DFT results

compound	space group	functional	modulus of elasticity in shear [GPa]	E-modulus [GPa]
Al$_2$O$_8$PV	P3$_2$21, #154	r2SCAN+U	25	55
AcBe$_2$Si$_2$Yb	P6$_3$/mmc, #194	DFT-r2SCAN	67	154
CGaTi$_2$ MAX phase	P6$_3$/mmc, #194	DFT-r2SCAN	119	283
CoHMnO$_4$	Pm, #6	DFT-r2SCAN	146	357
As$_2$NiO$_6$Ti	R3, #146	r2SCAN+rVV10	29	73
TaMo3B2C2	Amm2	DFT-r2SCAN	213	526
S$_3$TaTl	R-3, #148	r2SCAN+rVV10	12.8	34.7
Ag$_2$STeTl$_2$	P2$_1$/m, #11	r2SCAN+rVV10	8	22